Mg4FeO5 (Cm, #8) | r2SCAN+U | density 4.07 g/cm³ | energy above competing phases 33 meV/atom
Tl2MgCl4 (I-42m) | r2SCAN+rVV10 | volume 28 Å³ per atom